{"compound": "rutile TiO2", "space_group": "P42/mnm", "system": "Co on Ti's site, charge -1, spin 2, about D2h symmetry, nucleus: Ti with 6 O at 1.94 to 1.99 Å, 3.55 Å from the atom with the most spin, mean of 4 alike", "method": "PBEsol on HSE06 geometries", "remark": "not checked against measurements; the ground state is unsure", "quadrupole coupling eQVzz/h of ⁴⁷Ti [MHz]": -17.1}
{"compound": "wurtzite aluminum nitride", "system": "(Ti_{Al}–H_{i}) defect complex, charge +1, spin 1/2, about Cs symmetry, nucleus: Ti with 4 N at 1.94 to 2.14 Å, part of the defect and with the most spin", "method": "DD-PBE0 on HSE06 geometries", "remark": "not checked against measurements; this charge is never the stable one", "quadrupole coupling eQVzz/h of ⁴⁷Ti [MHz]": -32.2}